Simulation summary

According to isotropic Eliashberg theory in r²SCAN, HgZn10Tl (space group I41/amd) has a T$_c$ (isotropic Migdal–Eliashberg) of 0.7 K.